Simulation summary

[PW91] Pb5SSe4 in I4/mmm, (110) surface, 6.1 Å film: calculated Eg^dir = 1.332 eV